DFT results

Q: What does PBEsol give for Ru3Ni [Immm] (at 1.5 GPa)?
A: The electronic DOS in a window of about ±0.2 eV centered on the Fermi energy is 1.107 states/eV per atom and the mean magnitude of the group velocity on the Fermi surface is 3.467 10⁵ m/s.

Q: What does rVV10 give for Pb$_2$Cr$_2$Te$_5$ [P$\bar{3}$m1]?
A: The formation enthalpy is -0.15 eV atom⁻¹.

Task: estimate the optB88-vdW result for SnWTe$_8$ [P422].
Answer: elastic tensor component C$_{11}$ 48.48 GPa, elastic tensor component C$_{12}$ 18.73 GPa, elastic tensor component C$_{13}$ 3.28 GPa, elastic tensor component C$_{33}$ 42.21 GPa and elastic tensor component C$_{44}$ -6.11 GPa

Task: estimate the SCAN result for LaLuNi2O6 [Imm2] (spins ferromagnetic) (remark: doubtful: it includes the strain energy of another functional's geometry).
Answer: formation enthalpy -2.56 eV atom⁻¹

Q: What does PET-MAD-S 1.6 (machine-learned potential) give for FeSi-type ruthenium monosilicide (+1% biaxial strain parallel to (001))?
A: The wavenumber of the lowest-lying optical phonon at the Brillouin zone centre (negative if imaginary) is 135.4 cm⁻¹.

Q: What does r2SCAN give for PbCd$_3$S$_4$ [R3m]?
A: The cell volume per atom is 27.6 A^3/atom.

Q: What does r2SCAN give for cubic Ce1 F6 Tl3 [Fm-3m] (2 GPa)?
A: The magnetic moment per atom is 0.09 μ_B/atom.

Task: estimate the PBEsol result for Ag2SeP [R-3m].
Answer: electronic DOS in a window of about ±0.2 eV centered on the Fermi energy 0.499 states/eV per atom and mean magnitude of the group velocity on the Fermi surface 7.260 10⁵ m/s